First-principles data

Q: What does HSE06 give for cubic titanium trialuminide?
A: The formation energy per atom is -0.4 eV per atom.
Experimentally, TiAl3 (I4/mmm) has a formation enthalpy of -34 kcal/mol.

Task: estimate the r2SCAN result for Mn2Fe4SiGe [P4/mmm] ((1+1) SL) (remark: doubtful).
Answer: formation energy per atom -0.2 eV per atom

Task: estimate the HSE06 result for Y2PdAg [Fm-3m] (remark: doubtful: it includes the strain energy of another functional's geometry).
Answer: formation energy per atom -0.7 eV per atom

Q: What does rSCAN give for VW3 [Immm] (remark: doubtful: it includes the strain energy of another functional's geometry)?
A: The formation energy per atom is -0.1 eV per atom.

Task: estimate the MACE-MPA-0 (machine-learned potential) result for BeHgSiGeAs4 [I-4] ((1+1) SL).
Answer: formation energy per atom -0.1 eV per atom

Q: What does PET-OMat-S (machine-learned potential) give for Co4Fe2AlGa [P4/mmm] ((1+1) SL)?
A: The formation energy per atom is -0.3 eV per atom.

Q: What does rev-vdW-DF2 give for NbMoSe4 [P3m1] ((3+3) SL)?
A: The formation energy per atom is -0.8 eV per atom.

Task: estimate the SevenNet-l3i5 (machine-learned potential) result for Lu6Al2CO [P4/mmm] ((1+1) SL).
Answer: formation energy per atom -0.9 eV per atom

Q: What does PET-OMat-S (machine-learned potential) give for MnCoFe6Pd2Ni2 [Pm] (1 + 1 superlattice)?
A: The formation energy per atom is 0.0 eV per atom.

Q: What does BEEF-vdW give for MnRh5 [Cmmm] (remark: doubtful: it includes the strain energy of another functional's geometry)?
A: The formation energy per atom is -0.1 eV per atom.

Q: What does PBEsol give for RhAl4 [I4/m]?
A: The formation energy per atom is -0.4 eV per atom.

Q: What does PBEsol give for Sr2LiAgIn4Sn2 [Amm2] (1 + 1 superlattice)?
A: The formation energy per atom is -0.4 eV per atom.